Computed values

CrITe2 in C2/m, #12 was studied in r2SCAN+rVV10, where its hole DOS effective mass equals 0.45 m0, its effective valence band density of states (300 K) equals 7.5e+18 per cm³ and its energy separation to the next valence band of the same spin equals 0.25 eV.

MgCrB4 in I-4m2 was studied in r2SCAN, where its real permittivity ε′ at 633 nm equals 7.2 and its dielectric loss factor ε″ at 633 nm wavelength equals 13.

Within r2SCAN, Ca2Ga4NiPt3 in P-4m2, #115 is found to have a magnitude of m_s(Ni) with SOC of 0.30 μ_B and a net spin magnetisation including spin-orbit coupling of 0.30 μB per formula unit.

AsMgPd in P4/nmm, #129 was studied in r2SCAN, where its perceptual lightness L* equals 53, its a* equals 7, its CIE b* equals -19 and its chroma in the CIE L*a*b* colour space equals 21.

Al2H2Sr in P-3m1, #164 was studied in r2SCAN, where its average QTAIM atomic volume of Sr equals 19.3 Å3, its average QTAIM atomic volume of Al equals 21.8 Å3 and its average QTAIM atomic volume of H equals 10.7 Å3.

La2IrPdSi4 in Amm2 was studied in r2SCAN, where its ratio of absorption cross-section to particle volume for a small sphere suspended in water at wavelengths of 400 to 700 nm equals 18 μm²/μm³ and its ratio of absorption cross-section to particle volume for a small sphere suspended in water at wavelengths of 700 to 1350 nm equals 7.3 μm²/μm³.

Within r2SCAN+rVV10, SrTe8Y6 in Fm-3m, #225 is found to have an average net Bader charge per Sr atom of 1.39 e, an average net Bader charge per Y atom of 1.71 e and an average net Bader charge per Te atom of -1.46 e.

PuIrSn in P-62m was studied in r2SCAN, where its magnitude of m_s(Pu) with SOC equals 4.47 μ_B.

Within r2SCAN, Mg4Au2Ge in R-3m is found to have an average QTAIM atomic volume of Mg of 6.7 Å3, an average QTAIM atomic volume of Au of 40.9 Å3 and an average QTAIM atomic volume of Ge of 29.5 Å3.

H2NaNpO4 in P212121, #19 was studied in r2SCAN shifted to the HSE06 gap, where its long-wavelength limit of the optical refractive index n_∞ equals 1.79, its optical dielectric constant equals 3.22, its real part of the complex refractive index at 589 nm equals 1.82, its birefringence Δn at long wavelengths equals 0.215, its birefringence at 589 nm equals 0.219 and its V_d equals 40.

Within r2SCAN, CePd6Bi in P4/mmm is found to have an optical reflectivity R at 450 nm of 54 %, an optical reflectivity R at 550 nm of 52 %, an optical reflectivity R at 633 nm of 50 % and an optical reflectivity R at 650 nm of 50 %.

Within r2SCAN, NiPt3Sc4 in Pmmm, #47 is found to have a plasma energy of 6.26 eV, a square root of the mean-square Fermi velocity of 6.61 ×10⁵ m/s, a ρλ of 8.67 ×10⁻¹⁶ Ω m², a ħω_p,min of 6.08 eV, a maximum plasma energy ħω_p of 6.49 eV and a figure of merit ρλ along the optimal transport axis of 8.08 ×10⁻¹⁶ Ω m².

Within r2SCAN+rVV10, B2K2S5 in Pnma, #62 is found to have an average net Bader charge per K atom of 0.84 e, an average net Bader charge per B atom of 1.77 e and an average net Bader charge per S atom of -1.04 e.

chromia in Pbcn, #60 was studied in r2SCAN+U, where its energy separation to the next valence band of the same spin equals 0.00 eV.

O12Ta4Th in I4/mmm, #139 was studied in r2SCAN, where its r2SCAN-calculated gap in the absence of spin-orbit effects equals 2.48 eV.

La2PdS3 in C2/c, #15 was studied in r2SCAN + spin-orbit coupling, where its SOC-induced valence-band spin splitting equals 0.00 meV, its valence-band linear Rashba/Dresselhaus spin-splitting coefficient equals 0.00 eV Å, its magnitude of the conduction-band spin splitting equals 0.00 meV and its CB spin-splitting coefficient α equals 0.00 eV Å.